CCSD(T)//ωB97X-D3(BJ) predicts that the gas-phase dissociative electron attachment e⁻ + BMe3(OMe2) → BMe2(OMe2)⁻ (as loosely held pieces) + CH3 (remark: not checked against measurements) has a thermochemical threshold energy at 0 K of 4.28 eV. B2GP-PLYP-D3(BJ)//ωB97X-D3(BJ) gives the gas-phase ion-pair formation e⁻ + Co(NMe2)2 → Co(NMe2)⁻ + NMe2⁺ (rearranged) + e⁻ (remark: not checked against measurements) a thermochemical threshold energy at 0 K of 7.84 eV. CCSD(T)//ωB97X-D3(BJ) predicts that the gas-phase dissociative ionization e⁻ + Ta(NEt)I3 → TaI3 + NEt⁺ (rearranged) + 2 e⁻ (remark: not checked against measurements; a ground state's spin is unsure) has a thermochemical threshold energy at 0 K of 13.43 eV. B2GP-PLYP-D3(BJ)//ωB97X-D3(BJ) predicts that the gas-phase dissociative electron attachment e⁻ + Ir(iPr-amd)(C2H4) → Ir(C2H4) + iPr-amd⁻ (iPr-amd: N,N'-diisopropylacetamidinato) (remark: not checked against measurements) has a thermochemical threshold energy at 0 K of 1.99 eV. B2GP-PLYP-D3(BJ)//ωB97X-D3(BJ) predicts that the gas-phase dissociative ionization e⁻ + ScCl2(OtBu) → ScCl2⁺ + OtBu + 2 e⁻ (remark: not checked against measurements) has a thermochemical threshold energy at 0 K of 12.49 eV. B2GP-PLYP-D3(BJ)//ωB97X-D3(BJ) gives the gas-phase dissociative ionization e⁻ + ZnEt(NMe2) → ZnEt + NMe2⁺ (rearranged) + 2 e⁻ (remark: not checked against measurements) a thermochemical threshold energy at 0 K of 8.65 eV. ωB97M-V//ωB97X-D3(BJ) gives the gas-phase ion-pair formation e⁻ + La(NEtMe)2(OH) → La(NEtMe)2⁺ (rearranged) + OH⁻ + e⁻ (remark: not checked against measurements) a thermochemical threshold energy at 0 K of 7.99 eV. B2GP-PLYP-D3(BJ)//ωB97X-D3(BJ) predicts that the gas-phase dissociative electron attachment e⁻ + AsMe2(SiMe3) → AsMe2 + SiMe3⁻ (remark: not checked against measurements) has a thermochemical threshold energy at 0 K of 2.06 eV. CCSD(T)//ωB97X-D3(BJ) predicts that the gas-phase dissociative ionization e⁻ + SnEt2Cl2 → SnEtCl2 + C2H5⁺ + 2 e⁻ (remark: not checked against measurements) has a thermochemical threshold energy at 0 K of 10.87 eV. B2GP-PLYP-D3(BJ)//ωB97X-D3(BJ) gives the gas-phase dissociative ionization e⁻ + AsMe2(NEtMe) → AsMe2⁺ + NEtMe + 2 e⁻ (remark: not checked against measurements) a thermochemical threshold energy at 0 K of 10.23 eV. ωB97M-V//ωB97X-D3(BJ) gives dissociative ionization of gaseous Fe(C₆H₆)(C₄H₆) to Fe(C₄H₆)⁺ + C₆H₆ + 2e⁻ by electron impact (ligand: butadiene) (remark: not checked against measurements; the double hybrid and the other functionals disagree) a thermochemical threshold energy at 0 K of 7.90 eV. PBE0-D3(BJ)//ωB97X-D3(BJ) gives the gas-phase dissociative electron attachment e⁻ + BMe2(Me-amd) → BMe(Me-amd) + CH3⁻ (Me-amd: N,N'-dimethylacetamidinato) (remark: not checked against measurements) a thermochemical threshold energy at 0 K of 3.39 eV. CCSD(T)//ωB97X-D3(BJ) predicts that the gas-phase ion-pair formation e⁻ + As(NHMe)3 → As(NHMe)2⁻ + NHMe⁺ (rearranged) + e⁻ (remark: not checked against measurements) has a thermochemical threshold energy at 0 K of 7.92 eV. CCSD(T)//ωB97X-D3(BJ) gives the gas-phase dissociative ionization e⁻ + Ga(NHMe)3 → Ga(NHMe)2 + NHMe⁺ (rearranged) + 2 e⁻ (remark: not checked against measurements) a thermochemical threshold energy at 0 K of 9.55 eV. r2SCAN-D4//ωB97X-D3(BJ) gives the gas-phase dissociative electron attachment e⁻ + Zr(OMe)4(PH3) → Zr(OMe)3(PH3)⁻ (as loosely held pieces) + OCH3 (remark: not checked against measurements) a thermochemical threshold energy at 0 K of 4.38 eV. ωB97M-V//ωB97X-D3(BJ) gives the gas-phase dissociative ionization e⁻ + WCl5(NEt2) → WCl4(NEt2) + Cl⁺ + 2 e⁻ (remark: not checked against measurements) a thermochemical threshold energy at 0 K of 14.91 eV. B2GP-PLYP-D3(BJ)//ωB97X-D3(BJ) gives the gas-phase dissociative ionization e⁻ + LaH(iPr)2 → LaH(iPr)⁺ + iPr + 2 e⁻ (remark: not checked against measurements) a thermochemical threshold energy at 0 K of 7.47 eV. CCSD(T)//ωB97X-D3(BJ) gives the gas-phase dissociative ionization e⁻ + SnCl4(NH3) → SnCl4⁺ + NH3 + 2 e⁻ (remark: not checked against measurements) a thermochemical threshold energy at 0 K of 11.95 eV. r2SCAN-D4//ωB97X-D3(BJ) gives the gas-phase dissociative ionization e⁻ + Co(EtCp)(OH) → Co(OH) + EtCp⁺ + 2 e⁻ (remark: not checked against measurements; a ground state's spin is unsure) a thermochemical threshold energy at 0 K of 11.19 eV. PBE0-D3(BJ)//ωB97X-D3(BJ) predicts that the gas-phase dissociative ionization e⁻ + ScEt2(OH) → ScEt2 + OH⁺ + 2 e⁻ (remark: not checked against measurements) has a thermochemical threshold energy at 0 K of 18.45 eV. B2GP-PLYP-D3(BJ)//ωB97X-D3(BJ) gives the gas-phase dissociative ionization e⁻ + Nb(iPr)Cl4 → Nb(iPr)Cl3 + Cl⁺ + 2 e⁻ (remark: not checked against measurements) a thermochemical threshold energy at 0 K of 16.15 eV. B2GP-PLYP-D3(BJ)//ωB97X-D3(BJ) gives the gas-phase ion-pair formation e⁻ + Si(NMe2)(OMe)3 → Si(OMe)3⁻ + NMe2⁺ (rearranged) + e⁻ (remark: not checked against measurements) a thermochemical threshold energy at 0 K of 8.79 eV. PBE0-D3(BJ)//ωB97X-D3(BJ) predicts that the gas-phase dissociative ionization e⁻ + SiEt(NMe2)3 → SiEt(NMe2)2 + NMe2⁺ (rearranged) + 2 e⁻ (remark: not checked against measurements) has a thermochemical threshold energy at 0 K of 9.82 eV. r2SCAN-D4//ωB97X-D3(BJ) predicts that the gas-phase dissociative ionization e⁻ + Mo(CO)5(thf) → Mo(CO)4(thf) + CO⁺ + 2 e⁻ (thf: tetrahydrofuran) (remark: not checked against measurements) has a thermochemical threshold energy at 0 K of 15.41 eV.